Calculated properties

TPSS gives ScHfTaO6 (P-31c, #163) a directional harmonic mean hole mass ⟨1/mh*⟩⁻¹ of 1.129 m₀. r2SCAN predicts that Hf2N2Se (P63/mmc, #194) (-1.6% biaxial strain in the (0001) plane) has a directional harmonic mean hole mass ⟨1/mh*⟩⁻¹ of 0.405 m₀, a strain-induced change in total energy of 9.483 meV/atom and an average in-plane stress (tensile positive) of -6.436 GPa. MS-PBEl gives Rb2TiWN4 (I-4, #82) a directional harmonic mean hole mass ⟨1/mh*⟩⁻¹ of 0.692 m₀. r²SCAN+D3(BJ) predicts that BaAs2F8 (C2/m, #12) has a directional harmonic mean hole mass ⟨1/mh*⟩⁻¹ of 2.969 m₀. r²SCAN+rVV10 predicts that Ca2Li2STeF2 (P4mm) has a directional harmonic mean hole mass ⟨1/mh*⟩⁻¹ of 0.586 m₀ and an optical transition energy (median) of 6.489 eV. PBEsol predicts that β-quartz-type AlPO4 (remark: doubtful) has a directional harmonic mean hole mass ⟨1/mh*⟩⁻¹ of 2.812 m₀. rev-vdW-DF2 predicts that PtSi2O4 (P21/c, #14) has a directional harmonic mean hole mass ⟨1/mh*⟩⁻¹ of 0.633 m₀. PBEsol gives ScAgSe2 (P3m1, #156) a directional harmonic mean hole mass ⟨1/mh*⟩⁻¹ of 0.306 m₀, a Voigt–Reuss–Hill shear modulus of 17.05 GPa, a modulus of elasticity (Hill average) of 47.19 GPa, a C11 of 93.23 GPa and a C12 of 46.79 GPa. PBEsol gives CsPdO6I (P312, #149) (remark: doubtful) a directional harmonic mean hole mass ⟨1/mh*⟩⁻¹ of 4.874 m₀. r2SCAN predicts that RbK2Cu3P2 (R-3m, #166) (+2.25% uniaxial strain along [11-20]) has a directional harmonic mean hole mass ⟨1/mh*⟩⁻¹ of 0.829 m₀, a strain-induced change in total energy of 1.085 meV/atom and a tension-positive uniaxial stress of 0.642 GPa. LDA gives Cs2CaCd2S4 (C2/m, #12) a directional harmonic mean hole mass ⟨1/mh*⟩⁻¹ of 0.685 m₀. optB88-vdW gives CsMgIrCl6 (P312) (remark: doubtful) a directional harmonic mean hole mass ⟨1/mh*⟩⁻¹ of 3.304 m₀. rev-vdW-DF2 predicts that ordered HfS0.5Se1.5 (Pm, #6) has a directional harmonic mean hole mass ⟨1/mh*⟩⁻¹ of 0.260 m₀. PBEsol predicts that Pb7STe6 (R-3m) has a directional harmonic mean hole mass ⟨1/mh*⟩⁻¹ of 0.111 m₀. PBEsol predicts that ordered Cs0.75Rb0.25Br (Im-3m, #229) has a directional harmonic mean hole mass ⟨1/mh*⟩⁻¹ of 1.328 m₀, a Voigt–Reuss–Hill shear modulus of 9.57 GPa, a modulus of elasticity (Hill average) of 23.95 GPa, a C11 of 32.19 GPa and a C12 of 7.96 GPa. vdW-DF3-opt1 predicts that ordered Mg0.25Cd0.75S0.25Se0.75 (P3m1, #156) has a directional harmonic mean hole mass ⟨1/mh*⟩⁻¹ of 0.259 m₀.